Simulation summary

Cl substituting for O in Ni2GeO4 in Fd-3m (1 in 32) was studied in MS-B86bl, where its net spin moment of the cell equals 31 μB and its largest spin moment on one atom equals 1.653 μB.
A neutral He interstitial in Ba2Cu2CoO2S2 in I4/mmm (36-atom cell) was studied in DFT-HSE06 (remark: doubtful: the run may have ended in a false, metastable or unconverged electronic or spin state), where its net spin moment of the cell equals 8 μB.